First-principles data

formula; space group; system; functional; remark; result; measured
Zr3N; R-3c, rhombohedral; (10-10) surface plane, 8.1 Å film; PBEsol; -; surface energy 2.15 J/m2; -
WTi2Si2C5; R3m, rhombohedral; C-site Ge (site 3 of 5), 1 in 20; r2SCAN+SOC; -; density of states within about 0.4 eV of the Fermi level 0.286 states/eV per atom; -
Hf4ZnN2; P21/m, monoclinic; neutral Hf vacancy (3-fold site), 28-atom cell; r2SCAN; -; "mean outward shift of the defect site's first shell of neighbours 0.099 Å; largest shift of a host atom 0.327 Å"; -
Na4UO5; I4/m, tetragonal; (001) surface plane, 4.6 Å film; r2SCAN+D3(BJ); doubtful: it includes the strain energy of another functional's geometry; surface energy 0.75 J/m2; -
Ta3V2Mo3; Immm, orthorhombic; (010) surface plane, 4.5 Å film; PBEsol; -; density of states within about 0.2 eV of the Fermi level 1.280 states/eV per atom; -
antifluorite Mg2Ge; Fm-3m, cubic; Mg-site Rh, 6.25% Rh; r2SCAN; doubtful; "net spin moment of the cell 0.185 μB; largest spin moment on one atom 0.086 μB"; -
TiRu2IrCo4; C2/m, monoclinic; Co-site Zn (site 1 of 3), 1 in 16; MACE-MPA-0 (machine-learned potential); -; substitution energy 0.06 eV; -
Sc2Mn2CSi2; I4/mmm; neutral C vacancy, 35-atom cell, from the pure elements; HSE06; doubtful: it includes the strain energy of another functional's geometry; formation energy -5.08 eV; -
NiAs-type MgSe; P63/mmc, hexagonal; -; BEEF-vdW; -; calculated band gap 2.35 eV; MgSe (zinc blende, F-43m): band gap = 4.05 eV (300 K)
Ti4GaAlN2; P-6m2, hexagonal; neutral Al-on-Ti antisite (site 2 of 2), 32-atom cell; HSE06; -; density of states within about 0.4 eV of the Fermi level 0.307 states/eV per atom; -
Zr2Ni4ZnAl; P-3m1, trigonal; (10-10) surface plane, 3.5 Å film; HISS; doubtful: it includes the strain energy of another functional's geometry; surface energy 2.54 J/m2; -
Hf4Ti15MnNb4N24; I4mm, tetragonal; -; HSE06; -; largest spin moment on one atom 4.102 μB; -
HfZr2Cu; P4/mmm, tetragonal; neutral native Zr interstitial, 32-atom cell, from the pure elements; PBEsol; -; formation energy 3.50 eV; -
Ta3Nb2C5; Immm, orthorhombic; (001) surface plane, 15.7 Å film; r2SCAN; -; "mean distance to the nearest neighbour 2.186 Å; distance between the film's outermost nuclei 14.24 Å; shortest distance between two atoms 2.089 Å"; -
LiAlS2; R3m, rhombohedral; -; vdW-DF3-opt1; -; calculated band gap 2.23 eV; -
Ta3Ru; Pm-3n, cubic; Ta-site Zr, 1 in 24; HSE06; -; density of states within about 0.4 eV of the Fermi level 0.487 states/eV per atom; -
Sc4AgZn; P4/mmm, tetragonal; (110) surface plane, 9.2 Å film; HSEsol; -; calculated band gap 0.00 eV; -
Sr3NiAu; C2/m, monoclinic; -; r2SCAN; -; formation energy -0.31 eV/atom; -
hawleyite (CdS); -; S-site Ge, 1 in 16; PBEsol; -; substitution energy 3.87 eV; -
TaRuCoZn; F-43m, cubic; -; HSE06; doubtful; calculated smallest direct gap 0.243 eV; -
ScCoZn; P31m, trigonal; neutral Sc vacancy, 27-atom cell; HISS; -; "density of states within about 0.4 eV of the Fermi level 0.366 states/eV per atom; spin polarisation near the Fermi level -1.29 %; net spin moment of the cell 11.73 μB; largest spin moment on one atom 1.928 μB"; -
ZnPS3; P-1; sheet, 2 layers; rVV10; -; electron effective mass 0.35 m_e; -
LaIrCoO6; P312, trigonal; (11-20) surface plane, 5.0 Å film; r2SCAN+rVV10; -; ionization potential 6.34 eV; -
Cd2HgS3; Cmc21; (010) surface, 10.8 Å film; HSE06; -; ionization potential 6.37 eV; -